Simulation summary

Q: What does scalar-relativistic ωB97M-V give for an isolated pair of neutral Mo and Ba atoms (lowest electronic state found, relative to the separate atoms) (remark: not checked against measurements)?
A: The interatomic potential at 2.4 Å is 0.320 eV and the interatomic potential at 2.6 Å is 0.085 eV.

Task: estimate the ωB97M-V//r2SCAN+rVV10 result for pyridine adsorbed on amorphous SiO2 with 4.1 Si-CH3 per nm² (intact molecule, surface coverage 0.69 nm^-2) (remark: not checked against measurements; one small patch, and a learned potential made the glass).
Answer: adsorption energy E_ads (negative = exothermic) -0.72 eV

Task: estimate the RPBE result for the asymmetric 44.4° grain boundary (1 -11 5)/(-1 -1 1) (Σ21) in CsCl-type NiAl (remark: not checked against measurements).
Answer: specific grain boundary energy 1.08 J m-2

Q: What does scalar-relativistic r2SCAN give for an isolated pair of neutral Sb and I atoms (lowest electronic state found, classical scattering by the repulsive part of the potential, I striking Sb at rest, by laboratory energy) (remark: not checked against measurements)?
A: The nuclear stopping cross section per target atom at a projectile energy of 204 eV is 611 eV Å², the nuclear stopping cross section per target atom at a projectile energy of 613 eV is 1160 eV Å², the nuclear stopping cross section per target atom at a projectile energy of 2042 eV is 2190 eV Å² and the nuclear stopping cross section per target atom at a projectile energy of 6127 eV is 3490 eV Å².

Task: estimate the PBE0-D3(BJ)//ωB97X-D3(BJ) result for the gas-phase dissociative ionization e⁻ + GeCl → Ge + Cl⁺ + 2 e⁻ (remark: not checked against measurements; an atom's spin-orbit lowering may be too small).
Answer: thermodynamic energy threshold E_thr at 0 K 17.07 eV

Q: What does DFT (r2SCAN) give for the (1 1 0) boundary between antiphase domains offset by 1/2[1 -1 1] in CsCl-structure ScAl?
A: The radius of the largest sphere containing no nuclei is 1.94 Å.

Task: estimate the optB86b-vdW result for an antiparallel bilayer of SnSe2 on GaSe sliding from AbbA BaC to AbbA CbA stacking (sites labeled bottom to top, uppercase for anions and lowercase for cations, strained to the same lattice parameter) (remark: not checked against measurements).
Answer: lattice const. 3.800 Å, change in the vacuum-to-vacuum electric potential difference, top minus bottom 10.6 mV and switchable out-of-plane polarization P_2D (half the absolute change in dipole per area) 0.047 pC/m

Q: What does optB88-vdW//rev-vdW-DF2 give for the reaction CCHCHCC* → CHCHC* + C2* on Al-terminated RuAl(100) (remark: the same calculation in rev-vdW-DF2 missed its lab check)?
A: The forward barrier E_a,fwd, referenced to the adsorbed reactant is 0.99 eV.

Task: estimate the r2SCAN+rVV10//rev-vdW-DF2 result for the reaction cyclo[C(CCH2)CCHCHCH]* → cyclo[CCCHCHCH]* + CH2C* on Si-terminated NiSi2(111) (remark: the same calculation in rev-vdW-DF2 missed its lab check).
Answer: forward barrier E_a,fwd, referenced to the adsorbed reactant 1.68 eV

Task: estimate the DD-PBE0 on HSE06 geometries result for a scandium-for-indium substitution (Sc_In) in bixbyite indium(III) oxide (charge +1, spin 1/2, on the In site with 6 O at a mean 2.19 Å, about C1 symmetry, nucleus: In with 6 O at 2.14 to 2.35 Å, 2.35 Å from the atom with the most spin, mean of 2 alike).
Answer: NQCC of ¹¹⁵In 179 MHz and spin density integrated over the atom's Voronoi cell -0.002 electrons

Task: estimate the PW6B95-D3(BJ)//ωB97X-D3(BJ) result for the reactant complex of the gas-phase reaction Si(CH3)3(N(CH3)2) + Si(OH)3(Si(OH)3) → Si(CH3)3(Si(OH)3) + Si(OH)3(N(CH3)2) (singlet; second reactant: a molecular model of an oxygen vacancy, which is an Si-Si bond; surface modeled: silica) (remark: not checked against measurements).
Answer: enthalpy minus the summed enthalpies of the isolated reactants, all at 298 K -42.9 kJ/mol

Task: estimate the r2SCAN-D4/SMD//B3LYP-D4 result for the aqueous cleavage of the Si-C bond of Si(OH)3-CH2NH2 (a cluster model of a low-k film, as made or after a plasma) by acid hydrolysis with H3O⁺ (explicit solvation by 3 further H2O, 1 mol dm⁻³ etchant, associative mechanism as an alternative to the lowest route found) (remark: this method missed its lab check).
Answer: activation free energy at 25 °C (largest rise from the reactants or any earlier minimum) 154.9 kJ/mol

Q: What does DFT-LDA give for a 5-layer stack of BN in Ab Bc Ab Ba Cb stacking (sites lettered from the bottom, anions in capitals) (remark: not checked against measurements)?
A: The ΔV (electrostatic potential averaged over atomic sites, layer 2 − layer 1, counted from the bottom) is 157.3 mV, the ΔV (electrostatic potential averaged over atomic sites, layer 3 − layer 2, counted from the bottom) is -139.5 mV, the ΔV (electrostatic potential averaged over atomic sites, layer 4 − layer 3, counted from the bottom) is -7.1 mV and the ΔV (electrostatic potential averaged over atomic sites, layer 5 − layer 4, counted from the bottom) is -161.1 mV.

Task: estimate the scalar-relativistic r2SCAN result for an isolated Ca⁰–Ta⁰ atom pair (lowest-energy state found, zero impact parameter, as a function of c.m. collision energy) (remark: not checked against measurements).
Answer: minimum approach distance at an energy of 300 eV 0.839 Å, minimum approach distance at an energy of 1000 eV 0.608 Å and minimum approach distance at an energy of 3000 eV 0.4331 Å

Q: What does LC-ωPBE-D3(BJ)/SMD//B3LYP-D4 with no outer waters give for the aqueous conversion of [Bi(CH3N5)(OH)(H2O)5]²⁺ (distorted pentagonal bipyramidal, singlet, ligand bound by 1 ring N, protonated at ring N) to [Bi(CH3N5)(OH)(H2O)3]²⁺ (square pyramidal, singlet, ligand bound by 1 ring N, protonated at ring N) (balanced by liquid water; ligand, in any protonation state: 5-aminotetrazolate) (remark: not checked against measurements)?
A: The standard Gibbs energy change (ΔG°, 25 °C) is -14.6 kJ/mol.

Q: What does scalar-relativistic ωB97M-V give for an isolated B⁰–Hg⁰ atom pair (lowest-energy electronic solution found, vs. two non-interacting atoms) (remark: not checked against measurements)?
A: The interatomic potential at 0.5 Å is 656.0 eV, the interatomic potential at 0.6 Å is 378.9 eV, the interatomic potential at 0.7 Å is 222.6 eV, the interatomic potential at 0.8 Å is 132.6 eV, the interatomic potential at 0.9 Å is 80.93 eV and the interatomic potential at 1 Å is 50.55 eV.

Task: estimate the r2SCAN+rVV10 result for w-ZnO with 4.17% In and 2.08% compensating vacancies on the cation sublattice (cell and ions relaxed to zero stress, one Zn45In2O48 SQS cell, single ferroelectric domain) (remark: this method missed its lab check).
Answer: piezoelectric tensor component d33 21.4 pm/V, piezoelectric tensor component d31 -8.8 pm/V, piezoelectric tensor component d15 -14.6 pm/V and effective piezoelectric coefficient d33,f of a clamped film along c 10.99 pm/V

Task: estimate the DFT (PBEsol) result for a zinc-for-carbon substitution (Zn_C) in 4H-silicon carbide (space group P63mc) (4H polytype, neutral defect on the hexagonal C site with 2 unpaired electrons) (remark: its small supercell probably lowers the symmetry; from a small supercell, whose images affect the defect strongly; sensitive to a small gap between the defect's levels).
Answer: on-site force constant of Zn along the softest direction 14.5 eV/Å², middle eigenvalue of the on-site force-constant matrix of Zn 14.8 eV/Å² and Zn self-force constant along the stiffest principal axis 20.9 eV/Å²

Q: What does RPBE ΔSCF on r2SCAN+rVV10 geometries give for a Ti atom (bonded to 3 N and 5 C) of gaseous (cyclopentadienyl)tris(dimethylamido)titanium (TiCp(NMe2)3) (isolated gas-phase molecule) (remark: less sure for a transition metal in a compound)?
A: The Ti 2p3/2 chemical shift referenced to the titanium atom bonded to 4 Cl in the free TiCl4 molecule is -4.06 eV.

Q: What does ωB97X-D3(BJ) give for an intermediate in the gas-phase ligand-exchange reaction MoCl4 + BH3 → MoHCl3 + BH2Cl (2S + 1 = 3, old and new bonds coexisting)?
A: The B-Cl bond distance (bond that forms during the reaction) is 1.87 Å and the Mayer bond order of the B–Cl bond formed in the reaction is 0.93.

Q: What does r2SCAN ΔSCF give for an O atom (of a hydroxyl; neighbours Ga at 1.91 Å (which has 4 O), In at 2.08 Å (5 O); H at 0.989 Å; 0.99 Å from the defect) at interstitial H (charge +1; as a hydroxyl; nearest metals Ga at 2.4 Å, Ga at 2.5 Å, In at 2.7 Å, Ga at 2.8 Å and In at 3.5 Å) in a-InGaZnO4 at a low density of 5.53 g/cm³ (remark: a learned potential made the glass; without the cell's charged background, about 0.2 eV higher per unit of positive charge)?
A: The O 1s core-level binding energy shift relative to the O average in the defect-free film is 1.64 eV.

Q: What does RPBE on rescaled rev-vdW-DF2 geometries give for substitutional Pd at the Ti site 4.7 Å below the Si-terminated C54-TiSi2(111) surface (shortest axis a, longest axis c) (remark: the same calculation in rev-vdW-DF2 missed its lab check on pure metals; the clean surface is partly reconstructed)?
A: The Pd-for-Ti substitution energy vs. solid palladium and titanium is 1.56 eV.

Q: What does B3LYP-D4/C-PCM give for the second intermediate in the aqueous cleavage of the Ge-H bond of Ge(GeH3)(OH)2-H (a cluster model of germanium) by OH⁻ (3 further explicit waters, etchant at 1 mol/L, associative path; at this point: with the bond broken and a new group on the center)?
A: The Ge–H(leaving group) distance is 3.553 Å.

Q: What does r2SCAN on HSE06 geometries give for a copper-for-zinc substitution next to the oxygen vacancy (Cu_Zn–V_O) in ZnO (zinc oxide) (charge +2, spin 1/2, about Cs symmetry, nucleus: O with 1 Cu at 1.89 Å and 3 Zn at 1.99 to 2.02 Å, 1.89 Å from the atom with the most spin) (remark: in a test radical the isotropic part was over 25% off the all-electron value)?
A: The Fermi contact hyperfine coupling a_iso of ¹⁷O is -47.9 MHz and the A_dip(¹⁷O) (A∥ = A_iso + 2A_dip) is -23.1 MHz.

Task: estimate the r2SCAN+rVV10 result for HCl adsorbed on a β-Si3N4(10-10) surface terminated with 4.5 NH2 nm⁻² and 4.5 NH nm⁻² (intact molecule, surface coverage 0.76 nm^-2) (remark: at best metastable, as a reacted form is lower in r2SCAN+rVV10).
Answer: Bader charge on the adsorbate (net, positive for electron loss) 0.00 e and vacuum level shift upon adsorption -0.22 eV

Q: What does harmonic transition-state theory on r2SCAN+rVV10//rev-vdW-DF2 give for scission of surface-bound Rh(CH2CHCH2)(CO) into surface-bound Rh(CO) and CH2CHCH2 on Rh(211) (remark: the same calculation in rev-vdW-DF2 missed its lab check on barriers; no saddle, and the path may rise further; the slab's lower magnetic state isn't used)?
A: The log10 of the rate constant of the forward reaction in s⁻¹ at 200 °C is 11.6, the log10 of the rate constant of the forward reaction in s⁻¹ at 300 °C is 11.8, the log10 of the rate constant of the forward reaction in s⁻¹ at 400 °C is 11.9 and the log10 of the reverse rate constant in s⁻¹ at 300 °C, per site at unit coverages is 10.8.

Task: estimate the optB88-vdW//rev-vdW-DF2 result for adsorbed H2O on Ni/Si-terminated NiSi(111) (remark: the same calculation in rev-vdW-DF2 missed its lab check on binding energies).
Answer: G_ads (harmonic), 10 Pa, 200 °C 0.56 eV, G_ads (harmonic), 10 Pa, 300 °C 0.78 eV and G_ads (harmonic), 10 Pa, 400 °C 0.99 eV

Q: What does hybrid DFT (HSE06) give for oxygen vacancy (V_O) in amorphous indium zinc oxide with In:Zn = 1:3 (mean over samples) (remark: a learned potential made the glass; not checked against measurements)?
A: The long-range migration barrier from the lowest-energy site, charge state +2 is 1.36 eV.

Q: What does PBEsol on r2SCAN geometries give for Be on Ru's site at the I2 stacking fault on (0001) in Ru (ruthenium) (space group P63/mmc) (remark: not checked against measurements)?
A: The E_seg at the site nearest the fault plane, negative for binding is -0.216 eV.

Q: What does r2SCAN+rVV10 give for AlEt3 adsorbed on bare Ni(111) (coverage 1.20 per nm², reacted: split into AlC4H10 (on Ni) and C2H5 (on Ni), 1 Al-C bond opened) (remark: this method missed its lab check; counts from the monomer, though the vapour can be largely dimers; other products may be lower)?
A: The ΔE_ads, reactive, from the gas phase (exothermic < 0) is -2.40 eV.

Task: estimate the LAK on r2SCAN geometries result for an O atom (bonded to 2 In and 1 Ga; 3.92 Å from the defect) at an O vacancy holding one H (charge +1; as H on metal; the missing O was bonded to 2 In and 2 Ga; nearest metals Ga at 1.8 Å, Ga at 2.2 Å, In at 2.3 Å, In at 2.7 Å and Ga at 3.5 Å) in a-In-Ga-O (cation ratio In:Ga = 1:2) (remark: such values missed their lab check; a learned potential made the glass; includes a lasting rearrangement of the glass).
Answer: nuclear quadrupole coupling constant C_Q of ¹⁷O 5.54 MHz

Task: estimate the ωB97M-V//ωB97X-D3(BJ) result for the gas-phase dissociative ionization e⁻ + PtHMe3 → PtMe3 + H⁺ + 2 e⁻ (remark: not checked against measurements).
Answer: thermodynamic energy threshold E_thr at 0 K 15.77 eV